DFT results

We ran PBEsol ΔSCF on r2SCAN+rVV10 geometries on a surface Cl atom (bonded to In of the adsorbate; 2.9 Å above the adsorbate-free surface's top heavy atom) beside reacted InMe3 (split into C2H6ClIn (with Cl from the slab, with no bond to the surface) and CH3 (on Si)) on Si(111), with one Cl on each top Si atom (coverage 0.87 per nm²) (remark: its lab check passed, but had no case like this; other products may be lower) and found that its Cl 2p3/2 core ionization energy (relative to the vacuum level of the surface with no adsorbate, calibrated using one experimental peak) is 203.12 eV. We ran RPBE ΔSCF on r2SCAN+rVV10 geometries on a Cl atom (bonded to 3 W of the surface) of reacted AlMe2Cl (split into C2H6Al (on W) and Cl (on W)) on uncovered (110) face of tungsten (surface coverage 0.88 nm⁻²) (remark: its lab check passed, but had no case like this; other products may be lower) and found that its Cl 2p3/2 core-electron binding energy (CEBE) from E_F on a scale anchored to one measured line is 199.70 eV. We ran PBEsol ΔSCF on r2SCAN+rVV10 geometries on a Cl atom (in ClMoO2; bonded to Mo) of the adsorbed product of the step MoO2Cl2 → MoO2Cl* + Cl* on bare (111) surface of cubic bixbyite In2O3 (surface coverage 0.56 nm⁻²) (remark: its lab check passed, but had no case like this; the product may have lower forms) and found that its Cl 2p3/2 core ionization energy (relative to the vacuum level of the surface with no adsorbate, calibrated using one experimental peak) is 205.16 eV. When a Cl atom (in Cl5Si2; bonded to Si; one of 3 alike) of the adsorbed product of the step O-H* + Si2Cl6 → O-Si(SiCl3)Cl2* + HCl (SiCl3 = trichlorosilyl) on hydroxylated m-HfO2(-111) with terminal and bridging OH coverages of 2.3 and 2.3 nm⁻² (surface coverage 0.76 nm⁻²) is calculated with HSE06 ΔSCF on r2SCAN+rVV10 geometries (remark: its lab check passed, but had no case like this; the product may have lower forms), the Cl 2p3/2 core ionization energy (relative to the vacuum level of the surface with no adsorbate, calibrated using one experimental peak) is 204.34 eV. We ran RPBE ΔSCF on r2SCAN+rVV10 geometries on a Cl atom (bonded to 3 Mo of the surface) of the adsorbed product of the step HfCl4 → HfCl3* + Cl* on Mo(110) with one threefold-site O atom per two top-layer Mo atoms (2×1 periodicity) (surface coverage 0.89 nm⁻²) (remark: its lab check passed, but had no case like this; the product may have lower forms) and found that its Cl 2p3/2 core-electron binding energy (CEBE) from E_F on a scale anchored to one measured line is 199.01 eV. When a Cl atom (bonded to 3 Pt of the surface) of reacted SiMe3Cl (split into C3H9Si (on Pt) and Cl (on Pt)) on uncovered (111) face of platinum (surface coverage 0.94 nm⁻²) is calculated with PBEsol ΔSCF on r2SCAN+rVV10 geometries (remark: its lab check passed, but had no case like this; other products may be lower), the Cl 2p3/2 core-electron binding energy (CEBE) from E_F on a scale anchored to one measured line is 198.57 eV. We ran PBEsol ΔSCF on r2SCAN+rVV10 geometries on a Cl atom (in ClF; bonded to F, and to 2 O of the surface) of reacted ClF3 (split into ClF (on O) and 2 × F (on Zr)) on hydroxylated monoclinic ZrO2(-111), with 4.5 bridging OH per nm² (coverage 0.75 per nm²) (remark: its lab check passed, but had no case like this; other products may be lower; less sure, as electrons probably drifted into a level that the hole pulls down) and found that its Cl 2p3/2 core ionization energy (relative to the vacuum level of the surface with no adsorbate, calibrated using one experimental peak) is 207.77 eV. When a Cl atom (in Cl3Si; bonded to Si) of reacted SiCl4 (split into Cl3Si (on Ti) and Cl (on Ti)) on bare TiN(100) surface (surface coverage 0.86 nm⁻²) is calculated with RPBE ΔSCF on r2SCAN+rVV10 geometries (remark: its lab check passed, but had no case like this; other products may be lower; a charge-transfer final state, so the main line may lie higher), the Cl 2p3/2 core-electron binding energy (CEBE) from E_F on a scale anchored to one measured line is 199.68 eV.